DFT results

ordered MoS₀.₅Se₁.₅ (space group Pmc2₁)
functional: HSE06+D3
volume per atom: 19.5 Å^3/atom

cesium rubidium rhodium oxide (Cs₂Rb₂RhO₄) (space group Cm)
functional: HSE
volume per atom: 23.5 Å^3/atom

Ti-Nb-Mo-Al compound TiNbMoAl (space group P4mm)
functional: r2SCAN+D3(BJ)-ATM+SOC
volume per atom: 16.2 Å^3/atom

CrCo2 (space group Cmcm)
functional: MEAM (force field)
volume per atom: 11.2 Å^3/atom

Y-Ru-Cu compound Y₅RuCu₄ (space group P4/mmm)
functional: GGA-PBEsol
volume per atom: 19.9 Å^3/atom

ordered Hf₀.₅Ti₀.₅O₂ (space group P4/nbm)
functional: PET-OMAD-S (machine-learned potential)
volume per atom: 10.2 Å^3/atom

HfTiTe3 (space group P21/m)
functional: PET-OMat-S (machine-learned potential)
volume per atom: 26.5 Å^3/atom

Sn₄P₅N₃ (space group R3)
functional: MACE-MPA-0 (machine-learned potential)
remark: doubtful: it relaxed to a cell whose proportions differ from the given one's by over 8%
volume per atom: 18.7 Å^3/atom

ordered Rb₀.₅Na₀.₅CdBi (space group P4mm)
functional: SCAN
volume per atom: 33.8 Å^3/atom

uranium iron silicide (UFe₂Si₂) (space group I4/mmm)
functional: SevenNet-0 (machine-learned potential)
volume per atom: 14.5 Å^3/atom

SrCF (space group C2/m)
functional: HSE
volume per atom: 17.8 Å^3/atom

Fe-Ni-Al compound Fe₅NiAl₆ (space group Cmmm)
functional: EAM (force field)
volume per atom: 13.4 Å^3/atom

Fe-Ni compound Fe₅Ni₇ (space group Cmmm)
functional: r²SCAN
volume per atom: 11.1 Å^3/atom

Ir3Al4 (space group C2/m)
functional: GGA-PBEsol
volume per atom: 14.8 Å^3/atom

yttrium scandium antimonide (YScSb₂) (space group Pmmn)
functional: PET-MAD-S 1.6 (machine-learned potential)
volume per atom: 27.7 Å^3/atom

ordered In₀.₂₅Ga₀.₇₅P₀.₇₅Sb₀.₂₅ (space group Cm)
functional: PET-OMAD-S (machine-learned potential)
volume per atom: 23.4 Å^3/atom

Ni2SnSb (space group Pmmn)
functional: r²SCAN
volume per atom: 17.0 Å^3/atom

InSb2AlAs4 (space group I-4)
functional: r²SCAN
volume per atom: 29.7 Å^3/atom

ordered ScMnSi₀.₇₅Ge₀.₂₅ (space group Pm)
functional: MACE-MPA-0 (machine-learned potential)
volume per atom: 16.0 Å^3/atom

Hf-Cu compound Hf₃Cu₅ (space group P4/mmm)
functional: r²SCAN
volume per atom: 15.2 Å^3/atom

Y-Ga compound YGa₃ (space group Pm3̄m)
functional: PET-OMAD-S (machine-learned potential)
volume per atom: 18.6 Å^3/atom

Ga₄AuAg₃Zr₂Mg₄ (space group Pm)
functional: GGA-PBEsol
volume per atom: 18.7 Å^3/atom

Tb2BiO2 (space group I4/mmm)
functional: GGA-PBEsol
volume per atom: 19.6 Å^3/atom

Cd₂AgCu₃Si₂Te₈ (space group C2)
functional: GGA-PBEsol
volume per atom: 28.1 Å^3/atom